compound, symmetry, case, method, result
trigonal Cu1 Ga2 Zr6, "P31m, trigonal", "Cd replacing Ga, 1 of 12 replaced", DFT-LDA, DOS near EF (about ±0.4 eV) 1.153 states/eV per atom
orthorhombic La2 O1 Se2, "Ibam, orthorhombic", -, r2SCANh, calculated largest Eg near the Fermi energy 1.565 eV; calculated energy gap between occupied and unoccupied states 1.565 eV
Ce1 H2 O6 P2, -, 2D sheet, HISS, ionisation energy 8.49 eV
NiCuAl2, R3m, -, DFT (r2SCAN), cell length a 2.721 Å; unit cell dimension c 24.44 Å; crystallographic density Dx 5.601 g/cc; average nearest-neighbor distance 2.473 Å; minimum nearest-neighbour distance 2.414 Å